DFT results

Within ωB97M-V//ωB97X-D3(BJ), the gas-phase conversion of IrHF₅ to IrH₂F₄ via protonolysis by H₂ with release of HF (remark: this method missed its lab check on transition metals' reaction enthalpies; a species has a lower, rearranged form; strong spin-orbit coupling is left out) is found to have a ΔHr(T = 298 K) of -169.1 kJ mol⁻¹, a Gibbs free energy of reaction at 100 °C and 1 bar of -178.8 kJ mol⁻¹, a Gibbs free energy of reaction at 200 °C and 1 bar of -181.6 kJ mol⁻¹, a Gibbs free energy of reaction at 300 °C and 1 bar of -184.2 kJ mol⁻¹ and a Gibbs free energy of reaction at 400 °C and 1 bar of -186.9 kJ mol⁻¹.